Calculated properties

amorphous InGaZnO4 (cooled at 270 K/ps), Zn atom (bonded to 4 O; 3.01 Å from the defect) at an O vacancy holding one H (charge +1; as H on metal; the missing O was bonded to 1 In and 2 Zn; nearest metals Zn at 1.8 Å, In at 2.2 Å, Zn at 2.3 Å, In at 2.8 Å and Ga at 3.1 Å) by r2SCAN (remark: not checked against measurements; a learned potential made the glass; includes a lasting rearrangement of the glass; without the cell's charged background, about 0.2 eV higher per unit of positive charge; with the core hole its sign may differ) -> Zn 1s XPS binding energy shift (initial-state approximation) referenced to the mean of all Zn sites in the defect-free film -0.02 eV, initial-state zinc 1s core-electron binding energy minus that of the same atom without the defect 0.20 eV